optB88-vdW//rev-vdW-DF2 gives the reaction SiH3SiH* → SiH3* + SiH* on Si-terminated CoSi2(111) (remark: the same calculation in rev-vdW-DF2 missed its lab check; an earlier saddle may be higher) an activation barrier from the adsorbed reactant of 0.58 eV. rev-vdW-DF2 predicts that F transfer from adsorbed SiFI to the Si/Ti-terminated C54-TiSi2(131) surface (unit cell with a < b < c) to give SiI* and F* (remark: this method missed its lab check) has an activation barrier from the adsorbed reactant of 0.12 eV. RPBE//rev-vdW-DF2 gives the reaction Ru(tmm)(CO)3* → Ru(tmm)(CO)2* + CO* on Ru(0001) precovered with 7.5 NH per nm² (1.59 nm² cell, tmm: trimethylenemethane) (remark: the barrier may be too high, as the path starts above the reactants' lowest state; an earlier saddle may be higher; the reactant is unbound in this method, so this means little) an activation barrier from the adsorbed reactant of 0.54 eV. r²SCAN+rVV10//rev-vdW-DF2 gives SiHI(a) → SiI(a) + H(a) on the Cu(111) facet (remark: the same calculation in rev-vdW-DF2 missed its lab check) an activation barrier from the adsorbed reactant of 0.42 eV. RPBE//rev-vdW-DF2 gives MoO2Cl2(a) → MoO2Cl(a) + Cl(a) on the Mo(110) surface with a preadsorbed hydrogen density of 5.3 atoms/nm² (periodic surface cell of 1.12 square nanometres) (remark: it may split as it lands) an activation barrier from the adsorbed reactant of 0.48 eV. optB88-vdW//rev-vdW-DF2 predicts that the reaction TiCpCl3* → Ti(cyclo[CCHCHCHCH])Cl3* + H* on Al-terminated γ-TiAl(110) (remark: the same calculation in rev-vdW-DF2 missed its lab check) has an activation barrier from the adsorbed reactant of 1.19 eV and an energy of the transition state relative to the gas-phase reactant of 0.11 eV. rev-vdW-DF2 gives PH2(a) → PH(a) + H(a) on the Rh(111) facet (remark: this method missed its lab check; the saddle is mainly another motion than the bond's breaking) an activation barrier from the adsorbed reactant of 0.08 eV. RPBE//rev-vdW-DF2 predicts that dissociation of adsorbed C2H2 into CHC* and H* on Si-terminated TaSi2(10-12) has an activation barrier from the adsorbed reactant of 1.03 eV and an energy of the transition state relative to the gas-phase reactant of -0.95 eV. r²SCAN+rVV10//rev-vdW-DF2 gives the surface reaction Nb(CH3O)2_ads → Nb(CH3O)_ads + CH3O_ads on NbSi2(10-12), Si termination (remark: the same calculation in rev-vdW-DF2 missed its lab check; the saddle has no imaginary mode on a rigid slab) an activation barrier from the adsorbed reactant of 0.13 eV. RPBE//rev-vdW-DF2 predicts that the reaction COOH* → CO* + OH* on Si-terminated IrSi(011) (axes b < a < c) (remark: the saddle is mainly another motion than the bond's breaking) has an activation barrier from the adsorbed reactant of 0.93 eV. RPBE//rev-vdW-DF2 predicts that MoBr4(ads) → MoBr3(ads) + Br(ads) on Si-terminated tetragonal MoSi2(112) (remark: it probably has a faster way to split; the top lies below the separated reactants or products) has an activation barrier from the adsorbed reactant of -0.04 eV and an energy of the transition state relative to the gas-phase reactant of -1.41 eV. RPBE//rev-vdW-DF2 predicts that the reaction CH3CH2CH2CH2* → CH3CH2CH2CH* + H* on Al/Ir-terminated IrAl(110) has an activation barrier from the adsorbed reactant of 0.46 eV.